Compound  Theory  Density of states within about 0.4 eV of the Fermi energy [states/eV per atom]
AlB2-type niobium diboride  optPBE-vdW  0.347